Computed values

## Ba₃O₂P₂Se₆ (P3̄m1)
DFT-r2SCAN results
lowest Γ-point phonon frequency excluding acoustic modes (imaginary reported as negative): -31.17 cm-1
mean electronic dielectric constant ε∞: 4.612
long-wavelength refractive index n∞ averaged over polarisation directions: 2.147

## SSeTe₂Zn₄ (R3m)
DFT-r2SCAN results
lowest Γ-point phonon frequency excluding acoustic modes (imaginary reported as negative): 37.49 cm-1

## Al₂CaLaSi₂ (P3̄m1)
PET-OMAD-S (machine-learned potential) results
lowest Γ-point phonon frequency excluding acoustic modes (imaginary reported as negative): 90.96 cm-1

## cubic pyrochlore calcium pyrotantalate, -1.5% uniaxial strain along [111]
DFT-PBEsol results
lowest Γ-point phonon frequency excluding acoustic modes (imaginary reported as negative): 46.09 cm-1
mean electronic dielectric constant ε∞: 4.934
long-wavelength refractive index n∞ averaged over polarisation directions: 2.221
refractive index difference ne − no: -0.010

## AlN₂Sc (P4/nmm), at 4.5 GPa
PET-OMAD-S (machine-learned potential) results
lowest Γ-point phonon frequency excluding acoustic modes (imaginary reported as negative): 195.1 cm-1

## As₃Ga₄Sb (R3m)
GFN1-xTB (tight binding) results
lowest Γ-point phonon frequency excluding acoustic modes (imaginary reported as negative): 26.94 cm-1

## CoRuAu2 (I-4m2)
DFT-PBEsol results
lowest Γ-point phonon frequency excluding acoustic modes (imaginary reported as negative): 108.5 cm-1

## C4O6 (P21/c), at 8 GPa
HSE06+D3(BJ) results
lowest Γ-point phonon frequency excluding acoustic modes (imaginary reported as negative): 37.26 cm-1

## HfMg₂O₄ (Fd3̄m), at 4 GPa
DFT-PBEsol results
lowest Γ-point phonon frequency excluding acoustic modes (imaginary reported as negative): 124.3 cm-1
directionally averaged lattice thermal conductivity κL at 300 K: 19.77 W/mK
orientation-averaged phonon thermal conductivity at 300 K for isotopically pure material: 20.10 W/mK

## RbMgSbCl6 (P312)
DFT-HSE06 results
lowest Γ-point phonon frequency excluding acoustic modes (imaginary reported as negative): 30.25 cm-1

## O₆SnSrTe (P312)
PBE0-1/3 results
lowest Γ-point phonon frequency excluding acoustic modes (imaginary reported as negative): 125.5 cm-1

## K₂MgNa₂P₄Zn₃ (Fmm2), +3% uniaxial strain along [100]
DFT-r2SCAN results
lowest Γ-point phonon frequency excluding acoustic modes (imaginary reported as negative): 92.10 cm-1

## Hf₂N₂Se (P6₃/mmc)
DFT-PBEsol results
lowest Γ-point phonon frequency excluding acoustic modes (imaginary reported as negative): 53.68 cm-1
mean electronic dielectric constant ε∞: 9.710
long-wavelength refractive index n∞ averaged over polarisation directions: 3.116
refractive index difference ne − no: 0.115

## AgSn₂Te₃ (Immm)
HSE03 results
lowest Γ-point phonon frequency excluding acoustic modes (imaginary reported as negative): 37.89 cm-1

## AlN₃Sc₂ (Immm), at 2.5 GPa
DFT-r2SCAN results
lowest Γ-point phonon frequency excluding acoustic modes (imaginary reported as negative): 70.64 cm-1

## Au₂V₃ (I4/mmm)
DFT-PBEsol results
lowest Γ-point phonon frequency excluding acoustic modes (imaginary reported as negative): 77.47 cm-1